crystal & case & functional & remark & lower limit of log10 of the uptake rate on Mo(110) over that on fluorinated SiO2 (250 °C) & lower limit of log10 of the uptake rate on Mo(110) over that on fluorinated SiO2 (400 °C) & lower limit of log10 of the uptake rate on Mo(110) over that on fluorinated SiO2 (550 °C) & upper limit of log10 of the uptake rate on Mo(110) over that on fluorinated SiO2 (250 °C) & upper limit of log10 of the uptake rate on Mo(110) over that on fluorinated SiO2 (400 °C) & upper limit of log10 of the uptake rate on Mo(110) over that on fluorinated SiO2 (550 °C) \\
\hline
bare Mo(110) versus amorphous SiO2 with 4.1 F per nm² & initial uptake of MoCl5 after the inhibitor aniline (100 Pa; a layer with a one-molecule gap in each cell wherever it stays), precursor pressure at the surface 10 Pa & transition-state theory on r²SCAN+rVV10 (no better than guessing on published processes) & this method missed its lab check on sticking probabilities; first steps on ideal surfaces, not a film's selectivity; one patch of a glass that a learned potential made; the limits are for a further step that takes 1 s or no time; the slab has a lower form; this approach missed its lab check on selectivity; uptake on Mo(110) may be too high & 10.7 & 9.4 & 8.6 & 13.8 & 14.8 & 15.4 \\